Q: What does HSE give for As$_3$S$_6$Sc (R-3, #148)?
A: The calculated bandgap energy is 2.39 eV.

Q: What does r²SCAN give for Co$_9$Sc$_2$Th (10-14) (R-3m, #166)?
A: The γ$_{surf}$ is 2.01 J/m^2.